## Ta$_{2}$NbW$_{6}$Al$_{3}$ (space group Immm)
HSE06 results
remark: doubtful: it relaxed to a cell whose proportions differ from the given one's by over 8%
density of states within about 0.4 eV of the Fermi level: 0.509 states/eV per atom
energy of mixing from TaW2Al and NbW2Al in the Fm-3m structure: -3.754 meV/atom

## ZrOsAs (space group P31m), neutral C interstitial, 27-atom cell
BLYP results
density of states within about 0.4 eV of the Fermi level: 0.399 states/eV per atom

## Ti$_{2}$TaNi$_{2}$Al$_{5}$ (space group P4/mbm)
MS-B86bl results
density of states within about 0.4 eV of the Fermi level: 0.613 states/eV per atom

## Sc$_{3}$CoIn (space group P6$_{3}$/mmc), substitutional rhodium impurity at the cobalt site (RhCo), 1 in 6
r2SCAN results
density of states within about 0.4 eV of the Fermi level: 0.768 states/eV per atom

## Ca$_{2}$Cu$_{3}$AlGe$_{4}$ (space group P-4m2), substitutional gallium impurity at the germanium site (GaGe) (site 2 of 3), 25% Ga
r²SCAN+rVV10 results
density of states within about 0.4 eV of the Fermi level: 0.280 states/eV per atom

## AlB2-type VB2 (space group P6/mmm), W substituting for V, 1 in 8
LDA results
density of states within about 0.4 eV of the Fermi level: 0.406 states/eV per atom

## T′-La$_{2}$CuO$_{4}$ (space group I4/mmm), substitutional silicon impurity at the oxygen site (SiO) (6-fold site), 1 in 20
r2SCAN results
remark: doubtful: the cell's symmetry or starting geometry may have kept it from a lower structure
density of states within about 0.4 eV of the Fermi level: 0.161 states/eV per atom

## BaGaSnSb$_{3}$ (space group P2$_{1}$/m), neutral antimony vacancy (VSb) (next to 3 Sn), 24-atom cell
LDA results
density of states within about 0.4 eV of the Fermi level: 0.304 states/eV per atom

## ZrNiSi (space group P4/nmm), substitutional aluminum impurity at the nickel site (AlNi), 1 in 8
HSE06 results
density of states within about 0.4 eV of the Fermi level: 0.344 states/eV per atom

## CaTcF$_{6}$ (space group Fm-3m), neutral technetium vacancy (VTc), 32-atom cell
r2SCAN results
remark: doubtful: the average over energy may be far from the value at the Fermi level itself, and can even change the other way
density of states within about 0.4 eV of the Fermi level: 1.309 states/eV per atom

## WMn$_{2}$ (space group Fd-3m), neutral tungsten-on-manganese antisite (WMn), 24-atom cell
HSE06 results
density of states within about 0.4 eV of the Fermi level: 0.822 states/eV per atom

## Sc$_{6}$ZrSe$_{8}$ (space group I4/mmm), substitutional sulfur impurity at the selenium site (SSe) (6-fold site), 1 in 16
optPBE-vdW results
density of states within about 0.4 eV of the Fermi level: 0.567 states/eV per atom

## AgAl (space group P3m1), substitutional zinc impurity at the aluminum site (ZnAl) (site 1 of 3), 8.33% Zn
LDA results
density of states within about 0.4 eV of the Fermi level: 0.310 states/eV per atom

## ZnPb$_{3}$Se$_{4}$ (space group Pm-3m)
r2SCAN results
remark: doubtful
density of states within about 0.4 eV of the Fermi level: 0.176 states/eV per atom

## Mg2Ni3Si (space group R-3m), neutral Mg-on-Ni antisite, 24-atom cell
LDA results
density of states within about 0.4 eV of the Fermi level: 0.413 states/eV per atom

## epsilon-Ti$_{2}$N, substitutional niobium impurity at the titanium site (NbTi), 1 in 16
v2-sregTM results
density of states within about 0.4 eV of the Fermi level: 0.490 states/eV per atom

## EuRhSi$_{3}$ (space group I4mm), neutral silicon vacancy (VSi) (5-fold site), 25-atom cell
HSE06 results
density of states within about 0.4 eV of the Fermi level: 0.385 states/eV per atom
spin polarisation near the Fermi level: 15.13 %
net spin moment of the cell: 34.47 μB
largest spin moment on one atom: 6.854 μB

## ScIrAu$_{2}$ (space group P4/mmm), substitutional titanium impurity at the scandium site (TiSc), 1 in 8
r2SCAN results
density of states within about 0.4 eV of the Fermi level: 0.261 states/eV per atom

## WSn3S4Se4 (space group R3m)
HSE06 results
density of states within about 0.4 eV of the Fermi level: 0.335 states/eV per atom

## FePt3 (space group P4/mmm), Ir substituting for Pt (site 2 of 2), 1 in 24
r2SCAN results
density of states within about 0.4 eV of the Fermi level: 0.716 states/eV per atom
spin polarisation near the Fermi level: 2.75 %
net spin moment of the cell: 0.384 μB
largest spin moment on one atom: 3.623 μB

## TaW$_{4}$N$_{5}$ (space group P-6m2), neutral tantalum vacancy (VTa), 40-atom cell
v2-sregTM results
density of states within about 0.4 eV of the Fermi level: 0.422 states/eV per atom

## HfZr$_{5}$C$_{5}$ (space group P-1), neutral zirconium vacancy (VZr) (site 3 of 3), 33-atom cell
HISS results
density of states within about 0.4 eV of the Fermi level: 0.167 states/eV per atom

## VMnGa (space group I4mm), neutral vanadium-on-gallium antisite, 27-atom cell
mBEEF results
density of states within about 0.4 eV of the Fermi level: 0.662 states/eV per atom

## Sc$_{5}$CSe$_{4}$ (space group I4/m), substitutional iodine impurity at the selenium site (ISe), 1 in 12
HSE06 results
density of states within about 0.4 eV of the Fermi level: 0.393 states/eV per atom